Q: What does r2SCAN (VASP) give for substitutional Ca on the Ga sublattice at an anti-phase boundary on (110) in cubic gallium arsenide [F-43m, cubic] (after sliding sideways from the ideal structure, charge -1)?
A: The calcium Bader net charge at the nearest site to the fault plane is 1.4 e, the closest calcium–arsenic contact at the position nearest the plane of the fault is 2.713 Å, the Ca off-site displacement (site nearest the fault plane) is 0.37 Å, the calcium Bader net charge away from the fault (bulk-like site) is 1.4 e, the minimum Ca–As distance far from the fault plane is 2.726 Å and the off-center displacement of Ca far from the fault is 0.06 Å.

Q: What does r²SCAN give for Ca_Ga at the ISF on the (111) plane in cubic gallium antimonide [F-43m, cubic] (charge -1)?
A: The calcium Bader net charge at the nearest site to the fault plane is 1.39 e, the distance between calcium and its closest atom, for Ca on the site nearest the fault plane is 2.945 Å, the calcium Bader net charge away from the fault (bulk-like site) is 1.38 e and the nearest-neighbor distance of Ca far from the fault is 2.935 Å.

Task: estimate the r²SCAN result for Ca interstitial in a-AlN (charge +2, mean over cells' lowest sites) (remark: a learned potential made the glass).
Answer: net atomic charge of Ca from Bader analysis 1.48 e and M_tot 0 μ_B

Q: What does r²SCAN give for Ca on In's site at the coherent twin boundary on (111) in InAs [F-43m] (a rotation twin, charge -1)?
A: The calcium Bader net charge at the nearest site to the fault plane is 1.43 e, the distance between calcium and its closest atom, for Ca on the site nearest the fault plane is 2.794 Å, the calcium Bader net charge away from the fault (bulk-like site) is 1.43 e and the nearest-neighbor distance of Ca far from the fault is 2.793 Å.

Q: What does r2SCAN+rVV10 give for one calcium atom on free-standing monolayer 1H-WS₂ with one tungsten vacancy (where it lands)?
A: The net atomic charge of Ca from Bader analysis is 1.51 e, the Hirshfeld atomic spin moment, Ca is 0.00 μ_B, the M_tot is 0 μ_B and the distance of closest approach between Ca and S atoms is 2.56 Å.

Task: estimate the r²SCAN result for cubic calcium fluoride [Fm-3m, cubic] (fluorite-type structure).
Answer: Bader charge of Ca (on the site beside 8 F) 1.69 e and Bader charge of F (on the site beside 4 Ca and 6 F) -0.85 e

Task: estimate the r²SCAN result for Ca_i in a-SiN:H ([H] = 20 at.%) (charge 0, mean over cells) (remark: the glass is a bond-switching model; the guest binds to a flaw of the glass in some cells).
Answer: Bader net charge qB of Ca at the initial site of the migration path 1.58 e, total magnetic moment in the initial state of migration 0 μ_B, d_min(Ca–X), X = any atom, migration initial state 2.26 Å and host strain energy at the start of the migration path 5.12 eV

Q: What does r2SCAN (VASP) give for Ca_In at the ISF on the (111) plane in cubic indium antimonide [F-43m, cubic] (charge -1)?
A: The calcium Bader net charge at the nearest site to the fault plane is 1.4 e, the closest calcium–antimony contact at the position nearest the plane of the fault is 3.011 Å, the Ca off-site displacement (site nearest the fault plane) is 0.03 Å, the calcium Bader net charge away from the fault (bulk-like site) is 1.4 e, the minimum Ca–Sb distance far from the fault plane is 3.003 Å and the off-center displacement of Ca far from the fault is 0.01 Å.